First-principles data

* H-saturated Si(100)-2×1 (two H per dimer, one on each Si), reaction Si-H* + TaCl5 → Si-TaCl4* + HCl (ligand exchange on a hydrogen-ended surface), slab area 1.18 nm² per cell: transition-state theory on HSE06-D3(BJ)//r²SCAN+rVV10 with a ωB97M-V cluster correction (remark: not checked against measurements) log10(k/s⁻¹) from the adsorbed state at 300 °C 0.8, log10(k/s⁻¹) from the adsorbed state at 400 °C 2.6
* otherwise hydrogen-covered Si0.5Ge0.5(001)-(2×1) surface, epitaxially strained to the Si lattice parameter (−2.0%), reaction Cl* + H* → HCl(g) (recombinative desorption) at the two atoms of one dimer (Ge-Cl and Ge-H), periodic surface cell, 2.36 nm²: transition-state theory on HSE06-D3(BJ)//r²SCAN+rVV10 (remark: r2SCAN+rVV10 missed its lab check on barriers; one random arrangement of the alloy; the products lie above the transition state) log10[k(400 °C)/s⁻¹] -0.1, log10[k(600 °C)/s⁻¹] 3.0, log10[k(800 °C)/s⁻¹] 4.9, log10[k(1000 °C)/s⁻¹] 6.2